Simulation summary

We ran PBE on TaNbN2 (P-6m2) (P-6m2 order with 25% unlike pairs) (remark: doubtful: it includes the strain energy of another functional's geometry) and found that its energy relative to the P-3m1 order with 25% unlike pairs is 0.370 meV/atom.